DFT results

Within r2SCAN+rVV10, SrAg2Se2 (space group P-3m1) is found to have a calculated band gap of 0.97 eV.
Sr4RhPt (space group C2/c) was studied in r2SCAN, from the Fermi surface, where its mean plasma frequency equals 2.27 eV.
ordered MgSnSb0.5P1.5 (space group C2) was studied in r2SCAN+rVV10, where its lattice thermal conductivity in its best direction at 300 K by the Boltzmann equation in r2SCAN equals 11.65 W/(m K).
Li2LaNb2O7 (space group I4/mmm) was studied in r2SCAN, where its plasma frequency along a equals 3.25 eV, its plasma frequency along b equals 3.25 eV and its plasma frequency along c equals 0.10 eV.
NdBi2O4Cl (space group P4/mmm) was studied in HSE06, where its density equals 7.86 g/cm³ and its energy above competing phases equals -56 meV/atom.
Within r2SCAN, the (100) surface plane of ordered Mg0.5Cd0.5Ag3 (space group Pmm2) is found to have a work function of 4.18 eV.
Ca2ScSbO6 (space group P21/c) (temperature: 300) was studied in HSE06, where its lattice thermal conductivity in its best direction at 300 K by the Boltzmann equation in HSE06 equals 7.09 W/(m K), its mean lattice thermal conductivity with one isotope of each element at 300 K by the Boltzmann equation in HSE06 equals 6.72 W/(m K), its share of the heat-carrying phonons' scattering that is by four-phonon collisions at 300 K by the Boltzmann equation in HSE06 equals 9.2 %, its free path beyond which half of the heat is carried at 300 K by the Boltzmann equation in HSE06 equals 41.1 nm, its lattice thermal conductivity along a at 300 K by the Boltzmann equation in HSE06 equals 6.53 W/(m K) and its lattice thermal conductivity along b at 300 K by the Boltzmann equation in HSE06 equals 6.48 W/(m K).
Within r2SCAN0, Ba2CrO5 (space group C2/m) is found to have an electronic permittivity of 3.22, a lowest optical vibration at Γ of 48 cm⁻¹ and a highest vibration at Γ, with the longitudinal shift of 1034 cm⁻¹.
Within r2SCAN, intrinsic part, bands filled at 300 K, Ca6Pt5 (space group Immm) is found to have a spin Hall conductivity in r2SCAN with the spin along its own flow of 86 ħ/e S/cm and a spin Hall conductivity in r2SCAN of 152 ħ/e S/cm.
Within r2SCAN, quasi-harmonic to first order, hexagonal Pd2Ge (space group P-62m) is found to have a mean linear thermal expansion at 300 K by r2SCAN of 14.18 10⁻⁶/K, a mean linear thermal expansion from 300 to 1000 K by r2SCAN of 14.6 10⁻⁶/K, a mean Grüneisen parameter at 300 K by r2SCAN of 2.60 and a thermal pressure coefficient at 300 K by r2SCAN of 6.87 MPa/K.
Within r2SCAN, ordered Mg0.8Cd0.2S (space group R3m) is found to have a density of 2.65 g/cm³, an energy above competing phases of 29 meV/atom and a cohesive energy of 3.74 eV/atom.
AgIn2AsSe2 (space group I-4m2) was studied in HSE06 with spin-orbit coupling where it matters, at 300 K, where its density-of-states mass of the holes in HSE06 equals 0.44 mₑ.
Within HSE06, Ba3TaSb3O (space group Pnma) is found to have a calculated least direct gap of 1.38 eV.
Within r2SCAN, Ta3WSe2S6 (space group Imm2) is found to have a width of the clear window above the lowest plasmon of 0.17 eV, a width of the hyperbolic range of photon energy of 0.32 eV, a chroma C* of 7, a lightness L* of 61, a redness a* of -2 and a yellowness b* of -6.
Within phonons alone in r2SCAN, at 300 K, Sc3S4 (space group I4/mmm) is found to have a mean free path of electrons at 300 K of 9.3 nm and a phonon-limited resistivity at 300 K of 25.62 μΩ cm.
Within r2SCAN, wurtzite-kesterite Ag2ZnSiS4 is found to have a lattice thermal conductivity in its best direction at 300 K by the Boltzmann equation in r2SCAN of 0.63 W/(m K), a mean lattice thermal conductivity with one isotope of each element at 300 K by the Boltzmann equation in r2SCAN of 0.61 W/(m K), a share of the heat-carrying phonons' scattering that is by four-phonon collisions at 300 K by the Boltzmann equation in r2SCAN of 26.2 %, a free path beyond which half of the heat is carried at 300 K by the Boltzmann equation in r2SCAN of 17.0 nm, a lattice thermal conductivity along a at 300 K by the Boltzmann equation in r2SCAN of 0.62 W/(m K) and a lattice thermal conductivity along b at 300 K by the Boltzmann equation in r2SCAN of 0.61 W/(m K).
Ga2GeTe (space group I-42d) was studied in r2SCAN (remark: without LO-TO splitting), where its highest zone-center phonon equals 292 cm⁻¹.
BiSc3S6 (space group P21/m) was studied in a photodiode's simulation (drift-diffusion, with HSE06's gap and AMSET on r2SCAN's bands), where its photodiode bandwidth equals 5.86 GHz, its bandwidth-efficiency product equals 5.85 GHz and its saturation current density equals 3065.9 A/cm².
Cu3TaTe2Se2 (space group Cmm2) was studied in AMSET without the carriers' screening of phonons (r2SCAN's bands fitted to HSE06's, with spin-orbit coupling), where its share of polar phonons in the pure crystal's scattering of holes at 600 K equals 92 %, its ratio of the best axis's peak power factor with holes at 600 K by AMSET to the worst axis's at that doping equals 1.5, its peak power factor with holes at 600 K by AMSET along the best axis equals 26.6 μW/(cm K²), its conductivity with 10¹⁹ holes per cm³ at 600 K by AMSET equals 189 S/cm and its mobility with 10¹⁹ holes per cm³ at 600 K by AMSET equals 118 cm²/(V s).
Within PBEsol, TiNi6Ga (space group P4/mmm) is found to have a formation energy of -0.43 eV per atom.
La3Ni2Ga3 (space group Cmcm) was studied in r2SCAN, where its width of the hyperbolic range of photon energy equals 0.00 eV, its chroma C* equals 2, its lightness L* equals 80, its redness a* equals -1, its yellowness b* equals 2 and its least plasma energy over polarisations equals 2.47 eV.
Within HSE06, CuAl2Se3I (space group Cm) is found to have a calculated band gap of 2.35 eV.
TmIr3Ge7 (space group R-3c) (wavelength: 920, thickness: 10) was studied in r2SCAN, where its reflectance at 920 nm equals 52 %, its plasmonic quality −ε1/ε2 at 920 nm equals 0.00, its lightness L* equals 76, its redness a* equals 1, its yellowness b* equals 0.0 and its chroma C* equals 1.
The (100) surface plane of GaPSe2S2 (space group C2) was studied in r2SCAN+rVV10, where its surface energy equals 0.47 J/m².